First-principles data

A free-standing [110] nanowire (d = 0.81 nm) of Rh in Fm-3m, No. 225 (10 atoms per repeat) was studied in r2SCAN (remark: magnetic here, unlike the bulk, perhaps spuriously), where its mean bond-length relaxation (d_relaxed − d_ideal)/d_ideal from the ideal cut equals -1.5 % and its greatest width of the nanowire between atomic centres equals 6.8 angstrom.
A free-standing [10-10] nanowire (d = 0.57 nm) of TaN in P-6m2, No. 187 (12 atoms per repeat, as Ta6N6) was studied in r2SCAN (remark: magnetic here, unlike the bulk, perhaps spuriously; not relaxed again in its lowest spin state), where its mean bond-length relaxation (d_relaxed − d_ideal)/d_ideal from the ideal cut equals -5.6 % and its greatest width of the nanowire between atomic centres equals 5.1 angstrom.